Simulation summary

At the r2SCAN level, Sm3Co3Ga (Cmcm) shows a states at the Fermi level of 0.67 per eV per atom.